At the PBEsol with a finer k-mesh on r2SCAN+rVV10 geometries level, a shorted capacitor of polar (Pca21) Hf0.5Zr0.5O2 (111) between Rh(111) electrodes (6 cation planes thick, ordered alloy, fcc Rh strained to fit the film, abrupt single-domain model, polarization counted from cubic fluorite, with 1/2 N added for each outermost cation at its top interface, polarized away from the top interface) (remark: not checked against measurements; includes any change in the interface's reconstruction) shows an energy change from the stoichiometric interface (relative to N2 at 0 K, uncorrected) of -0.07 eV per N added. According to r2SCAN+rVV10, (001)-oriented polar orthorhombic ZrO2 (space group Pca2_1) between short-circuited (110)-oriented molybdenum electrodes (8 cation planes thick, bcc Mo strained to fit the film, abrupt single-domain model, polarization counted from cubic fluorite, with 1/2 N added for each outermost cation at its top interface, polarized toward the top interface) (remark: not checked against measurements; includes any change in the interface's reconstruction) has an energy change from the stoichiometric interface (relative to N2 at 0 K, uncorrected) of -1.98 eV per N added.